bixbyite yttria, vacancy on the O sublattice, ground-state configuration in each charge state / r²SCAN (remark: the supercell may bias an open shell's anisotropy; not checked against measurements) / lowest principal value of the force dipole tensor at defect charge q = +1, Fermi level at the top of the valence band (positive when it dilates the crystal): -0.3 eV / elastic dipole tensor, middle principal component, q = +1, E$_{F}$ at VBM, positive if the defect expands the lattice: 1.1 eV / highest elastic dipole principal value for the defect with charge +1, Fermi level at the top of the valence band (expansion positive): 1.8 eV
GaN (gallium(III) nitride), Zn-for-Ga substitution, ground-state configuration in each charge state / HSE06 (remark: not checked against measurements) / lowest principal value of the force dipole tensor at defect charge q = -1, Fermi level at the top of the valence band (positive when it dilates the crystal): 1.7 eV / elastic dipole tensor, middle principal component, q = -1, E$_{F}$ at VBM, positive if the defect expands the lattice: 1.7 eV / highest elastic dipole principal value for the defect with charge -1, Fermi level at the top of the valence band (expansion positive): 4.0 eV
HfO2 (Pca21), Mg on Hf's site next to interstitial H, in its lowest form at each charge / HSE06 (remark: not checked against measurements) / lowest principal value of the force dipole tensor at defect charge q = -1, Fermi level at the top of the valence band (positive when it dilates the crystal): 0.4 eV / elastic dipole tensor, middle principal component, q = -1, E$_{F}$ at VBM, positive if the defect expands the lattice: 3.0 eV / highest elastic dipole principal value for the defect with charge -1, Fermi level at the top of the valence band (expansion positive): 5.4 eV
BN (boron nitride) (No. 216), interstitial O, minimum-energy geometry along the jump path / PBEsol (remark: not checked against measurements) / algebraically smallest eigenvalue of P$_{ij}$, the elastic dipole tensor, in the 0 charge state (positive if the crystal expands): 15.0 eV / intermediate eigenvalue of the elastic dipole tensor in charge state 0 (positive for lattice expansion): 15.0 eV / largest eigenvalue of the defect force-dipole tensor at charge 0 (positive when the defect expands the lattice): 42.9 eV
α-aluminum oxide (No. 167), C-for-Al substitution, ground-state configuration in each charge state / r²SCAN (remark: not checked against measurements) / lowest principal value of the force dipole tensor at defect charge q = -1, Fermi level at the top of the valence band (positive when it dilates the crystal): 1.1 eV / elastic dipole tensor, middle principal component, q = -1, E$_{F}$ at VBM, positive if the defect expands the lattice: 3.6 eV / highest elastic dipole principal value for the defect with charge -1, Fermi level at the top of the valence band (expansion positive): 3.6 eV
m-zirconium dioxide, complex of interstitial H and a Cl-for-O substitution, ground-state configuration in each charge state / HSE06 (remark: not checked against measurements) / algebraically smallest eigenvalue of P$_{ij}$, the elastic dipole tensor, in the 0 charge state (positive if the crystal expands): 2.3 eV / intermediate eigenvalue of the elastic dipole tensor in charge state 0 (positive for lattice expansion): 7.0 eV / largest eigenvalue of the defect force-dipole tensor at charge 0 (positive when the defect expands the lattice): 18.3 eV
beta-silicon nitride, interstitial Ir, ground-state configuration in each charge state / r²SCAN (remark: the supercell may bias an open shell's anisotropy; not checked against measurements) / lowest principal value of the force dipole tensor at defect charge q = +1, Fermi level at the top of the valence band (positive when it dilates the crystal): 5.0 eV / elastic dipole tensor, middle principal component, q = +1, E$_{F}$ at VBM, positive if the defect expands the lattice: 5.0 eV / highest elastic dipole principal value for the defect with charge +1, Fermi level at the top of the valence band (expansion positive): 6.6 eV
Si (silicon), complex of interstitial O and a substitutional Al dopant, ground-state configuration in each charge state / r²SCAN / lowest principal value of the force dipole tensor at defect charge q = +1, Fermi level at the top of the valence band (positive when it dilates the crystal): -8.7 eV / elastic dipole tensor, middle principal component, q = +1, E$_{F}$ at VBM, positive if the defect expands the lattice: 11.1 eV / highest elastic dipole principal value for the defect with charge +1, Fermi level at the top of the valence band (expansion positive): 13.6 eV
α-quartz silicon dioxide (No. 154), complex of an O interstitial and an As-for-Si substitution, ground-state configuration in each charge state / DD-r2SCAN (remark: not checked against measurements) / lowest principal value of the force dipole tensor at defect charge q = -1, Fermi level at the top of the valence band (positive when it dilates the crystal): -0.3 eV / elastic dipole tensor, middle principal component, q = -1, E$_{F}$ at VBM, positive if the defect expands the lattice: 8.7 eV / highest elastic dipole principal value for the defect with charge -1, Fermi level at the top of the valence band (expansion positive): 11.5 eV
beta-gallium(III) oxide, Mo-for-Ga substitution, ground-state configuration in each charge state / r²SCAN (remark: the supercell may bias an open shell's anisotropy; not checked against measurements) / lowest principal value of the force dipole tensor at defect charge q = +2, Fermi level at the top of the valence band (positive when it dilates the crystal): 2.1 eV / elastic dipole tensor, middle principal component, q = +2, E$_{F}$ at VBM, positive if the defect expands the lattice: 6.5 eV / highest elastic dipole principal value for the defect with charge +2, Fermi level at the top of the valence band (expansion positive): 7.6 eV
anatase titania (No. 141), Sc-for-Ti substitution, ground-state configuration in each charge state / DD-r2SCAN (remark: not checked against measurements) / lowest principal value of the force dipole tensor at defect charge q = -1, Fermi level at the top of the valence band (positive when it dilates the crystal): 6.7 eV / elastic dipole tensor, middle principal component, q = -1, E$_{F}$ at VBM, positive if the defect expands the lattice: 10.5 eV / highest elastic dipole principal value for the defect with charge -1, Fermi level at the top of the valence band (expansion positive): 10.5 eV
zinc-blende GaP (F-43m), Mn on Ga's site, in its lowest form at each charge / DD-r2SCAN (remark: not checked against measurements) / algebraically smallest eigenvalue of P$_{ij}$, the elastic dipole tensor, in the 0 charge state (positive if the crystal expands): -2.2 eV / intermediate eigenvalue of the elastic dipole tensor in charge state 0 (positive for lattice expansion): 3.2 eV / largest eigenvalue of the defect force-dipole tensor at charge 0 (positive when the defect expands the lattice): 3.2 eV
ZnO (zinc(II) oxide), complex of a vacancy on the O sublattice and a N-for-O substitution, ground-state configuration in each charge state / HSE06 (remark: not checked against measurements) / lowest principal value of the force dipole tensor at defect charge q = -1, Fermi level at the top of the valence band (positive when it dilates the crystal): -6.8 eV / elastic dipole tensor, middle principal component, q = -1, E$_{F}$ at VBM, positive if the defect expands the lattice: -6.2 eV / highest elastic dipole principal value for the defect with charge -1, Fermi level at the top of the valence band (expansion positive): -4.2 eV
ordered Hf$_{0.5}$Zr$_{0.5}$O$_{2}$ (No. 7), complex of a N-for-O substitution and an Al-for-Zr substitution, ordered alloy, lowest-energy configuration for each charge state / DD-r2SCAN (remark: the supercell may bias an open shell's anisotropy; not checked against measurements) / lowest principal value of the force dipole tensor at defect charge q = +3, Fermi level at the top of the valence band (positive when it dilates the crystal): -2.7 eV / elastic dipole tensor, middle principal component, q = +3, E$_{F}$ at VBM, positive if the defect expands the lattice: 0.6 eV / highest elastic dipole principal value for the defect with charge +3, Fermi level at the top of the valence band (expansion positive): 7.0 eV
C54-titanium disilicide, complex of a vacancy on the Ti sublattice and a Zn-for-Ti substitution, minimum-energy geometry along the jump path / RPBE (remark: not checked against measurements) / algebraically smallest eigenvalue of P$_{ij}$, the elastic dipole tensor (positive if the crystal expands): -6.0 eV / intermediate eigenvalue of the elastic dipole tensor (positive for lattice expansion): 0.5 eV / largest principal value of the elastic dipole tensor (positive for lattice expansion): 2.7 eV
W (Im-3m), In on W's site next to a vacancy of W, in the lowest form on its migration path / r²SCAN (remark: the same calculation in PBEsol missed its lab check) / algebraically smallest eigenvalue of P$_{ij}$, the elastic dipole tensor (positive if the crystal expands): -10.1 eV / intermediate eigenvalue of the elastic dipole tensor (positive for lattice expansion): -1.7 eV / largest principal value of the elastic dipole tensor (positive for lattice expansion): -1.7 eV
InGaZnO$_{4}$ (IGZO) (No. 10), complex of a Zn-on-Ga antisite and a Ga-on-Zn antisite, ordered cation arrangement, most stable geometry at each charge q / DD-r2SCAN (remark: not checked against measurements) / algebraically smallest eigenvalue of P$_{ij}$, the elastic dipole tensor, in the 0 charge state (positive if the crystal expands): -1.5 eV / intermediate eigenvalue of the elastic dipole tensor in charge state 0 (positive for lattice expansion): 1.0 eV / largest eigenvalue of the defect force-dipole tensor at charge 0 (positive when the defect expands the lattice): 1.7 eV
zinc-blende Si$_{0.5}$Ge$_{0.5}$ (No. 216), complex of interstitial H and a vacancy on the Si sublattice, ordered alloy, lowest-energy configuration for each charge state / r²SCAN (remark: not checked against measurements) / algebraically smallest eigenvalue of P$_{ij}$, the elastic dipole tensor, in the 0 charge state (positive if the crystal expands): -12.0 eV / intermediate eigenvalue of the elastic dipole tensor in charge state 0 (positive for lattice expansion): -1.1 eV / largest eigenvalue of the defect force-dipole tensor at charge 0 (positive when the defect expands the lattice): 4.2 eV
4H-silicon carbide, Pd-for-Si substitution, ground-state configuration in each charge state / DD-r2SCAN (remark: not checked against measurements) / lowest principal value of the force dipole tensor at defect charge q = -1, Fermi level at the top of the valence band (positive when it dilates the crystal): 9.5 eV / elastic dipole tensor, middle principal component, q = -1, E$_{F}$ at VBM, positive if the defect expands the lattice: 9.5 eV / highest elastic dipole principal value for the defect with charge -1, Fermi level at the top of the valence band (expansion positive): 14.2 eV
zircon-type hafnium orthosilicate, complex of a vacancy on the O sublattice and a vacancy on the Hf sublattice, ground-state configuration in each charge state / DD-r2SCAN (remark: not checked against measurements) / algebraically smallest eigenvalue of P$_{ij}$, the elastic dipole tensor, in the 0 charge state (positive if the crystal expands): -5.4 eV / intermediate eigenvalue of the elastic dipole tensor in charge state 0 (positive for lattice expansion): 9.8 eV / largest eigenvalue of the defect force-dipole tensor at charge 0 (positive when the defect expands the lattice): 21.4 eV
C (carbon) (No. 227), interstitial Ag, minimum-energy geometry along the jump path / HSE06 (remark: the same calculation in r2SCAN missed its lab check) / lowest principal value of the force dipole tensor at defect charge q = +1, Fermi level at the top of the valence band (positive when it dilates the crystal): 43.7 eV / elastic dipole tensor, middle principal component, q = +1, E$_{F}$ at VBM, positive if the defect expands the lattice: 58.3 eV / highest elastic dipole principal value for the defect with charge +1, Fermi level at the top of the valence band (expansion positive): 104.6 eV
Nb (niobium metal), interstitial N, minimum-energy geometry along the jump path / r²SCAN (remark: the same calculation in PBEsol missed its lab check) / algebraically smallest eigenvalue of P$_{ij}$, the elastic dipole tensor (positive if the crystal expands): 6.2 eV / intermediate eigenvalue of the elastic dipole tensor (positive for lattice expansion): 6.2 eV / largest principal value of the elastic dipole tensor (positive for lattice expansion): 13.3 eV
bixbyite indium(III) oxide (No. 206), complex of interstitial H and a C-for-O substitution, ground-state configuration in each charge state / r²SCAN (remark: not checked against measurements) / lowest principal value of the force dipole tensor at defect charge q = +1, Fermi level at the top of the valence band (positive when it dilates the crystal): 3.0 eV / elastic dipole tensor, middle principal component, q = +1, E$_{F}$ at VBM, positive if the defect expands the lattice: 5.7 eV / highest elastic dipole principal value for the defect with charge +1, Fermi level at the top of the valence band (expansion positive): 19.8 eV
theta-copper dialuminide (No. 140), Ni-for-Al substitution / r²SCAN (remark: not checked against measurements) / algebraically smallest eigenvalue of P$_{ij}$, the elastic dipole tensor (positive if the crystal expands): -8.2 eV / intermediate eigenvalue of the elastic dipole tensor (positive for lattice expansion): -4.8 eV / largest principal value of the elastic dipole tensor (positive for lattice expansion): -1.8 eV